According to PET-OMat-S (machine-learned potential), Cu₂CdGeSe₂Te₂ (space group Fmm2) has a formation energy per atom of -0.25 eV atom⁻¹.
According to HSE, half-Heusler CoNbSb (space group F-43m) has a formation energy per atom of -0.12 eV atom⁻¹.
At the optPBE-vdW level, KLaO₂ (space group P6₃/mmc) shows a formation energy per atom of -2.90 eV atom⁻¹.
At the PET-OMat-S (machine-learned potential) level, YPt₂Cu (space group P4/mmm) shows a formation energy per atom of -0.81 eV atom⁻¹.
According to rSCAN, BeAg2I4 (space group I-42m) (remark: doubtful: it includes the strain energy of another functional's geometry) has a formation energy per atom of -0.59 eV atom⁻¹.
At the r²SCAN level, Ag₄SnSb (space group P4/mmm) shows a formation energy per atom of 0.10 eV atom⁻¹.
According to r²SCAN, TiSnO₄ (space group I4₁md) has a formation energy per atom of -2.55 eV atom⁻¹.
According to DFT-LDA, MnNi₇ (space group Fm-3m) has a formation energy per atom of 0.00 eV atom⁻¹.
According to SevenNet-0 (machine-learned potential), CsNaCrCl₆ (space group P312) has a formation energy per atom of -1.47 eV atom⁻¹.
According to DFT-LDA, D019 YMg₃ (space group P6₃/mmc) (remark: doubtful: it includes the strain energy of another functional's geometry) has a formation energy per atom of -0.08 eV atom⁻¹.
At the HSE level, K₄Ca₂Cd₂BiSb₃ (space group Fmm2) shows a formation energy per atom of -0.71 eV atom⁻¹.
At the MACE-MPA-0 (machine-learned potential) level, Zn₃Ga₅ (space group R-3m) shows a formation energy per atom of 0.03 eV atom⁻¹.
At the r²SCAN level, SrAu₂GeSn (space group Imm2) shows a formation energy per atom of -0.52 eV atom⁻¹.
At the HSE level, ScGaAl (space group P4/nmm) (remark: doubtful: it includes the strain energy of another functional's geometry) shows a formation energy per atom of -0.53 eV atom⁻¹.
According to r²SCAN, Cd₂Mg₃ZnS₂Se₄ (space group P1) has a formation energy per atom of -1.16 eV atom⁻¹.
According to r²SCAN, In₄SiO₈ (space group C2/m) has a formation energy per atom of -1.89 eV atom⁻¹.
According to MS2, InNbO₄ (space group F-43m) (remark: doubtful: it includes the strain energy of another functional's geometry) has a formation energy per atom of -2.09 eV atom⁻¹.
According to GGA-PBEsol, Cs4AuBr2Cl (space group P2/m) has a formation energy per atom of -1.48 eV atom⁻¹.
At the PET-MAD-S 1.6+D3(BJ) (machine-learned potential) level, ordered In₂Se₀.₅S₂.₅ (space group Cm) shows a formation energy per atom of -0.80 eV atom⁻¹.
At the r²SCAN+SOC level, Ca₄YScSe₆ (space group C2/m) shows a formation energy per atom of -2.15 eV atom⁻¹.
According to vdW-DF-C09, ordered NbS₀.₅Se₁.₅ (space group P3m1) (remark: doubtful: it includes the strain energy of another functional's geometry) has a formation energy per atom of -1.00 eV atom⁻¹.
At the GGA-PBEsol level, InZnRhO₄ (space group Imma) shows a formation energy per atom of -1.25 eV atom⁻¹.
At the HSE level, CaNi₄S₆O₂ (space group R-3m) (remark: doubtful) shows a formation energy per atom of -0.59 eV atom⁻¹.
According to DFT-LDA, CaCdSn3O8 (space group Cm) (remark: doubtful: it includes the strain energy of another functional's geometry) has a formation energy per atom of -2.18 eV atom⁻¹.
According to MACE-MPA-0 (machine-learned potential), Ru₂Co₃Ag (space group P4/mmm) has a formation energy per atom of 0.27 eV atom⁻¹.
According to SevenNet-l3i5 (machine-learned potential), ordered Sr₀.₇₅Ca₀.₂₅S (space group Cmmm) has a formation energy per atom of -2.14 eV atom⁻¹.
At the SevenNet-l3i5 (machine-learned potential) level, FeCo₄Ni (space group P3m1) shows a formation energy per atom of 0.02 eV atom⁻¹.
At the PET-OMat-S (machine-learned potential) level, Na₂HgSiS₄ (space group I-42m) shows a formation energy per atom of -0.77 eV atom⁻¹.
At the MACE-MPA-0 (machine-learned potential) level, KBiO2 (space group C2/c) shows a formation energy per atom of -1.53 eV atom⁻¹.
According to LAK, ScCuCoGa (space group F-43m) (remark: doubtful: a missing or small moment may come from starting with too little spin, or none) has a formation energy per atom of -0.19 eV atom⁻¹.
At the GGA-PBEsol level, NbAl₂Mn₃ (space group P4/mmm) shows a formation energy per atom of -0.19 eV atom⁻¹.
According to OFR2, WRuCoNi (space group Pmmm) (remark: doubtful: it includes the strain energy of another functional's geometry) has a formation energy per atom of -0.03 eV atom⁻¹.